First-principles data

V4PdSi5 (space group P4/mmm) was studied in HSE06, where its enthalpy of formation equals -0.25 eV per atom.

Within PET-OMAD-S (machine-learned potential), ordered HfGa0.5Al1.5 (space group R-3m) is found to have a B0 of 115 GPa.

Within MGGAC, ZrTi2AgN (space group P4/mmm) is found to have a D(E) averaged from about 0.2 eV below to about 0.2 eV above EF of 0.778 states/eV per atom.

ordered PbSnSeTe0.5S0.5 (space group Cm) (-1.6% [010] uniaxial strain) was studied in GGA-PBEsol (remark: doubtful: this method may have relaxed the cell to another structure than the given one; without LO-TO splitting), where its maximum zone-center phonon frequency (no LO-TO splitting) equals 171 cm⁻¹.

rocksalt SrO (space group Fm-3m) was studied in LDA, where its arithmetic mean of the Voigt and Reuss shear moduli equals 64.41 GPa, its modulus of elasticity (Hill average) equals 160.3 GPa, its C11 equals 210.8 GPa, its C12 equals 51.17 GPa and its C44 equals 55.79 GPa. When SrO (Fm-3m) is measured, the shear modulus is 58.7 GPa, the Young's modulus is 142.3 GPa (300 K, Hill average of single-crystal elastic constants), the C11 is 173 GPa, the C12 is 46 GPa (rocksalt) and the C44 is 59.5 GPa (single crystal, 200 K).

Within PET-MAD-S 1.6 (machine-learned potential), TaRhPt (space group P63/mmc) is found to have an arithmetic mean of the Voigt and Reuss shear moduli of 75.42 GPa, a modulus of elasticity (Hill average) of 205.2 GPa, a C11 of 394.4 GPa, a C12 of 211.7 GPa, a C13 of 140.6 GPa and a C33 of 425.6 GPa.

Na2AlGaS4 (space group I-42m) (on the lattice of Na2AlGaSe4) was studied in GGA-PBEsol, where its computed minimum vertical band gap equals 2.480 eV.

ZnAlSbTe (space group R3m) was studied in OFR2, where its atomic volume equals 28.4 Å3/atom.

CaLaPd (space group I4mm) was studied in rSCAN, where its enthalpy of formation equals -0.49 eV per atom.

Within PET-OMAD-S (machine-learned potential), YGa2Ge2 (space group I4/mmm) is found to have a lowest optical-branch frequency at the BZ center (negative for an imaginary mode) of -44.03 cm⁻¹.

Within LDA, BaAgBiTe3 (space group P21/m) is found to have a computed energy gap of 0.49 eV.

ScSeF (space group C2/m) was studied in rSCAN (remark: doubtful: it includes the strain energy of another functional's geometry), where its enthalpy of formation equals -2.88 eV per atom.

CsAlF4 (space group P4/mmm) was studied in GGA-PBEsol, where its direction-averaged optical dielectric constant equals 2.286, its n_avg (long-wavelength limit, mean over directions) equals 1.512 and its optical birefringence (extraordinary minus ordinary) equals -0.028.

Within LAK, W2NiAl3 (space group R-3m) (ε = -4.5% along [0001], all other strain components zero) is found to have a D(E) averaged from about 0.2 eV below to about 0.2 eV above EF of 0.357 states/eV per atom.

CsLiZrF6 (space group P312) was studied in r²SCAN, where its atomic volume equals 18.6 Å3/atom.

PdAl (space group R-3m) was studied in TM, where its D(E) averaged from about 0.4 eV below to about 0.4 eV above EF equals 0.327 states/eV per atom.